Crystal  Space group  Case  Method  Remark  Formation enthalpy [eV]
GaPt6Ba2As  #166  point defect Ba(i) (q = 0), 30-atom supercell, referenced to the pure elements  MS1  doubtful: it includes the strain energy of another functional's geometry  1.53
MgHfNi2Bi2  Fdd2  neutral Hf interstitial, 24-atom cell, from the pure elements  PET-OMat-S+D3(BJ) (machine-learned potential)  -  2.33
ZrNi4Cu  F-43m  neutral Zr-on-Cu antisite, 24-atom cell, from the pure elements  r2SCAN  -  -0.42
Sn2Se3  R-3m  neutral Sn vacancy, 35-atom cell, Sn-rich  GAM  doubtful: it includes the strain energy of another functional's geometry  0.24
MgLiCl2Br  #11  point defect Vac(Li) (q = 0), 30-atom supercell, referenced to the pure elements  PBEsol  doubtful  4.51
Al2GaIn4N7  #8  point defect Vac(In) (q = 0) (site 4 of 4), 28-atom supercell, referenced to the pure elements  HSE06  -  6.06
Ga3In5P4As4  #8  point defect Vac(Ga) (q = 0) (site 3 of 3), 32-atom supercell, referenced to the pure elements  SevenNet-0 (machine-learned potential)  -  2.21
IrThSi3  #107  point defect Ar(i) (q = 0), -2% biaxial strain in the (001) plane of the ordered structure, 25-atom supercell, referenced to the pure elements  MACE-MPA-0 (machine-learned potential)  -  1.45
Ir3Ca2Si  #166  point defect Vac(Si) (q = 0), 24-atom supercell, referenced to the pure elements  optB86b-vdW  doubtful: it includes the strain energy of another functional's geometry  3.38
GaInAsSb  #25  point defect As(Ga) (q = 0) (site 1 of 3), 24-atom supercell, referenced to the pure elements  PBEsol  -  1.47
RbKCa2Sb2  P4mm  neutral antisite Rb on the K sublattice, 24 atoms per supercell, pure elements as reference  PBEsol  -  -0.04
Al9Sc2Mg  #123  point defect Vac(Sc) (q = 0), 48-atom supercell, referenced to the pure elements  PBEsol  -  2.31
Pt3IrZr2Si4  #115  point defect Ir(Zr) (q = 0), 40-atom supercell, referenced to the pure elements  PBEsol  -  4.20
Sn2CoZr6  #189  point defect Vac(Zr) (q = 0) (13-fold site), 27-atom supercell, referenced to the pure elements  LDA  doubtful: it includes the strain energy of another functional's geometry  2.82
HfRhP  P31m  neutral Hf-on-Rh antisite, 27-atom cell, from the pure elements  r2SCAN  -  1.47
ZnPt9Fe2  #123  point defect Fe(Pt) (q = 0) (site 1 of 4), 48-atom supercell, referenced to the pure elements  PBEsol  -  0.17